## AlB2 (P6/mmm)
GGA-PBEsol results
DOS within ~0.4 eV of EF: 0.127 states/eV per atom

## Pt3Al (I4/mcm), Ag substituting for Al, 1 in 8
GGA-PBEsol results
DOS within ~0.4 eV of EF: 0.647 states/eV per atom

## WFeIr6 (P4/mmm), Au_{Ir} center (site 2 of 2), 1 out of 24
SOGGA results
DOS within ~0.4 eV of EF: 0.689 states/eV per atom
net spin magnetization integrated over the cell: 0.000 μB
maximum spin magnetic moment on a single atom: 2.971 μB

## CaMg6Cu6 (C2/m)
LDA results
DOS within ~0.4 eV of EF: 0.406 states/eV per atom